Simulation summary

crystal  system  method  remark  energy of the 0/-1 transition level relative to the valence-band edge of Al0.25Ga0.75N [eV]
H_i near the Si3N4/Al0.25Ga0.75N interface, both polar faces of Al0.25Ga0.75N  1.2 Å into the Al0.25Ga0.75N from interface 1, the metal face, (0001), of Al0.25Ga0.75N against Si3N4, bonded to 1 N at charge +1, bonded to 2 Al + 1 Ga at charge -1  TASK  one site in one model; a metastable level in HSE06; the H stays a proton, with its electrons on the stack's own atoms; its depth differs with its charge; the same calculation in HSE06 missed its lab check  1.71